First-principles data

rhombohedral lanthanum yttriate (R-3, No. 148) / PBEsol (remark: without LO-TO splitting) / top optical phonon: 547 cm-1
tetragonal ordered In0.4Ga0.4Al0.2Sb (I-4m2, No. 119) / SCAN+rVV10 / computed band gap: 0.16 eV
trigonal ordered HgS0.75Te0.25 (P3m1, No. 156) / PET-OMAD-S (machine-learned potential) / lowest optical phonon at the zone centre (negative if imaginary): 15.73 cm⁻¹
tetragonal ordered Ga0.5Al0.5N (P-4m2, No. 115), -0.8% (001) biaxial strain / HSE06 / volume: 10.8 Å³/atom